[GGA-PBEsol] InNaRbKF6 (F-43m, cubic): bulk modulus = 42 GPa
[GGA-PBEsol] LiRuCl6 (P-1): bulk modulus = 20 GPa